DFT results

| Crystal | Space group | Case | Method | Mean transverse strain [%] |
|---|---|---|---|---|
| Ca2SrP2O8 | R-3m, rhombohedral | ε_[0001] = +2.4%, uniaxial | r2SCAN meta-GGA | -0.592 |
| 1T-hafnium diselenide | - | ε_[11-20] = -0.8%, uniaxial | PBE+D3(BJ) | 0.138 |
| wurtzite GaP | P63mc | -1% uniaxial strain along [11-20] | DFT (PBEsol) | 0.210 |
| Ta3Nb3Ru2C4 | P-3m1 | +2% uniaxial strain along [1-100] | DFT (PBE) | -0.504 |